Within GGA-PBEsol, interstitial C at the Σ9 (221)[1-10] symmetric tilt grain boundary in CsCl-type RuAl (one solute atom per 0.80 nm²) (remark: not checked against measurements) is found to have a segregation energy at the most stable site, relative to an interstitial site in bulk RuAl (negative = favourable) of -0.97 eV.